DFT results

## Ga3AlP2N2 (Pmm2)
rVV10 results
remark: doubtful: it includes the strain energy of another functional's geometry
ΔH_mix relative to Ga3AlN4 (Pmm2) and Ga3AlP4 (Pmm2): 235.3 meV/atom